Within DFT-PBEsol, Sr7Zr8Sb(BO3)16 (P-1) (remark: the magnetic order is undecided) is found to have a magnetic moment of 0.01 μB per atom.